When ZrSn4S8Se2 in P3m1 (+0.5% biaxial strain in the (0001) plane) is calculated with LDA, the electron effective mass is 0.53 m_e. When Pb$_{4}$SSe$_{2}$Te in C2/m (uniaxial [010] strain of +2%) is calculated with PBE (remark: doubtful: the gap is so narrow that the bands may be inverted), the electron effective mass is 0.12 m_e. When an atomically thin sheet of In$_{3}$Al$_{2}$GaSe$_{4}$Te$_{2}$ (uniaxial ε = +3% along the shortest lattice translation) is calculated with PBEsol, the electron effective mass is 0.21 m_e. When MgZn2S3 in P3m1 is calculated with PBEsol, the electron effective mass is 0.19 m_e. We ran PBEsol on Mg$_{2}$Zn$_{2}$STe$_{3}$ in Pm and found that its electron effective mass is 0.12 m_e. When LaBiAl$_{2}$O$_{6}$ in I$\bar{4}$2m is calculated with PBE, the electron effective mass is 0.31 m_e. We ran rSCAN on Ge$_{3}$Sn$_{3}$N$_{8}$ in R$\bar{3}$m and found that its electron effective mass is 0.16 m_e. We ran PBE on Cd$_{5}$S$_{4}$Se in R3m (under 4 GPa) and found that its electron effective mass is 0.11 m_e.